The (010) surface plane of α-LiBO₂ (4.4 Å film) was studied in HSE06@PBE, where its EA equals 1.67 eV.